DFT results

Q: What does r²SCAN give for a (110)-oriented surface of Cu<sub>2</sub>LaF<sub>6</sub> (space group C2/m) (d<sub>slab</sub> = 11.1 Å)?
A: The surface energy γ is 0.35 J m-2.

Task: estimate the vdW-DF3-opt2 result for the (101) surface of Hf4CoBi2 (space group I4/mcm) (11.5 Å film) (remark: doubtful: it includes the strain energy of another functional's geometry).
Answer: surface energy γ 1.69 J m-2

Task: estimate the HSE06 result for a (100)-oriented surface of SnZrO<sub>4</sub> (space group I-4m2) (d<sub>slab</sub> = 9.9 Å).
Answer: surface energy γ 1.15 J m-2

Q: What does r2SCAN+SOC give for a (100)-oriented surface of NbSc<sub>2</sub>Si<sub>2</sub> (space group P4/mbm) (d<sub>slab</sub> = 13.7 Å) (remark: doubtful: it includes the strain energy of another functional's geometry)?
A: The surface energy γ is 2.24 J m-2.

Q: What does SevenNet-l3i5 (machine-learned potential) give for a (001)-oriented surface of GaBi<sub>3</sub>O<sub>6</sub> (space group P2<sub>1</sub>/c) (d<sub>slab</sub> = 8.1 Å)?
A: The surface energy γ is 0.29 J m-2.

Q: What does PBEsol give for a (11-20)-oriented surface of SnSrS<sub>3</sub> (space group R-3) (d<sub>slab</sub> = 10.2 Å)?
A: The surface energy γ is 0.39 J m-2.

Q: What does LDA give for a (100)-oriented surface of NaCsTe (space group P4/nmm) (d<sub>slab</sub> = 13.1 Å) (remark: doubtful: it includes the strain energy of another functional's geometry)?
A: The surface energy γ is 0.32 J m-2.

Task: estimate the r²SCAN result for the (11-20) surface of SrAlSiH (space group P3m1) (16.8 Å film).
Answer: surface energy γ 1.00 J m-2

Q: What does SOGGA give for a (110)-oriented surface of Al<sub>4</sub>RhRu<sub>3</sub> (space group P4/mmm) (d<sub>slab</sub> = 4.2 Å) (remark: doubtful: it includes the strain energy of another functional's geometry)?
A: The surface energy γ is 2.79 J m-2.

Task: estimate the HSE12s result for a (010)-oriented surface of Zn<sub>5</sub>PtY<sub>6</sub> (space group Cmmm) (d<sub>slab</sub> = 14.9 Å) (remark: doubtful: it includes the strain energy of another functional's geometry).
Answer: surface energy γ 1.15 J m-2

Q: What does LDA give for a (11-20)-oriented surface of CuAgSr (space group P-6m2) (d<sub>slab</sub> = 11.2 Å) (remark: doubtful: it includes the strain energy of another functional's geometry)?
A: The surface energy γ is 1.09 J m-2.

Task: estimate the PBEsol result for the (110) surface of TiRu5Si4 (space group P4/mmm) (6.2 Å film).
Answer: surface energy γ 2.10 J m-2

Q: What does optB88-vdW give for a (001)-oriented surface of Li<sub>2</sub>O (space group P4<sub>2</sub>/mnm) (d<sub>slab</sub> = 13.8 Å) (remark: doubtful: it includes the strain energy of another functional's geometry)?
A: The surface energy γ is 1.40 J m-2.

Q: What does HSE06 give for a (110)-oriented surface of CdSbO<sub>2</sub>Cl (space group P2<sub>1</sub>/m) (d<sub>slab</sub> = 13.2 Å)?
A: The surface energy γ is 0.34 J m-2.

Task: estimate the SOGGA result for a (010)-oriented surface of ordered PbS<sub>0.6</sub>Te<sub>0.4</sub> (space group R-3m) (d<sub>slab</sub> = 8.7 Å) (remark: doubtful: it includes the strain energy of another functional's geometry).
Answer: surface energy γ 0.35 J m-2

Task: estimate the BEEF-vdW result for a (100)-oriented surface of In<sub>2</sub>ScY<sub>2</sub> (space group P4/mbm) (d<sub>slab</sub> = 11.7 Å) (remark: doubtful: it includes the strain energy of another functional's geometry).
Answer: surface energy γ 1.28 J m-2

Q: What does HSE06 give for a (110)-oriented surface of Pt<sub>4</sub>Mo<sub>5</sub> (space group I4/mmm) (d<sub>slab</sub> = 5.9 Å) (remark: doubtful: it includes the strain energy of another functional's geometry)?
A: The surface energy γ is 2.19 J m-2.

Q: What does PET-OMat-S (machine-learned potential) give for a (010)-oriented surface of Sn<sub>3</sub>AgNi<sub>3</sub> (space group Cm) (d<sub>slab</sub> = 4.1 Å)?
A: The surface energy γ is 0.91 J m-2.

Task: estimate the vdW-DF2 result for the (010) surface of Ag2PbBr4 (space group C2/m) (11.2 Å film) (remark: doubtful: it includes the strain energy of another functional's geometry).
Answer: surface energy γ 0.25 J m-2

Q: What does HSE06 give for a (100)-oriented surface of CuPd<sub>6</sub>As (space group I4/mmm) (d<sub>slab</sub> = 4.0 Å) (remark: doubtful: it includes the strain energy of another functional's geometry)?
A: The surface energy γ is 1.18 J m-2.

Q: What does LDA give for the (10-10) surface of wurtzite CdTe (space group P63mc) (15.8 Å film) (remark: doubtful: it includes the strain energy of another functional's geometry)?
A: The surface energy γ is 0.30 J m-2.

Task: estimate the PET-OMat-S (machine-learned potential) result for the (11-20) surface of Nb4SnC2S (space group P-6m2) (8.1 Å film).
Answer: surface energy γ 1.94 J m-2

Q: What does r2SCAN+SOC give for a (0001)-oriented surface of InCa<sub>3</sub>N<sub>3</sub> (space group P6<sub>3</sub>/m) (d<sub>slab</sub> = 5.0 Å)?
A: The surface energy γ is 0.64 J m-2.

Task: estimate the HSE06 result for a (100)-oriented surface of GaAu<sub>2</sub>MgBa (space group I-4m2) (d<sub>slab</sub> = 4.4 Å) (remark: doubtful: it includes the strain energy of another functional's geometry).
Answer: surface energy γ 0.72 J m-2